r2SCAN run on ZrFe6Ga6 (Immm) finished: atomic volume = 13.9 Å³/atom
r2SCAN run on Sc2SbSe (Pnma) finished: atomic volume = 23.4 Å³/atom
r2SCAN run on ScMnGe (P-62m) finished: atomic volume = 17.3 Å³/atom
r2SCAN run on sulvanite-type Cu3TaTe4 finished: atomic volume = 26.5 Å³/atom
r²SCAN+rVV10 run on Y2FeC2 (C2/m) finished: atomic volume = 15.8 Å³/atom
r2SCAN run on MgCu2-type BaPt2 finished: atomic volume = 21.2 Å³/atom
r2SCAN run on HfMoC2 (R-3m) finished: atomic volume = 11.3 Å³/atom
r²SCAN+rVV10 run on Sc3Cu4Si4 (Immm) finished: atomic volume = 14.8 Å³/atom
r2SCAN run on RbTiNbO5 (Pnma) finished: atomic volume = 14.6 Å³/atom
r²SCAN+rVV10 run on Ge3SbTe6 (P2_1/m) finished: atomic volume = 29.7 Å³/atom
r2SCAN run on Mg2Rh5SiB2 (P4/mbm) finished: atomic volume = 12.4 Å³/atom
r²SCANh run on Mg16Sn16BiP31 (C2) finished: atomic volume = 25.2 Å³/atom
r²SCAN+rVV10 run on GdPdZn (P-62m) finished: atomic volume = 19.6 Å³/atom
r2SCAN run on Fe5GaAl2 (I4/mmm) finished: atomic volume = 12.5 Å³/atom
r²SCAN+rVV10 run on LiCuSe2 (P2_1/c) finished: atomic volume = 18.7 Å³/atom
r2SCAN run on Ba4Ce2O7 (Cmce) finished: atomic volume = 21.1 Å³/atom